Q: What does PBE+D3(BJ) give for Ga_{Ge} (5-fold site) in CaBe₂Ge₂ in Cmme (1/12 substitution)?
A: The density of electronic states g(E) within roughly 0.4 eV on either side of the Fermi level is 0.170 states/eV per atom.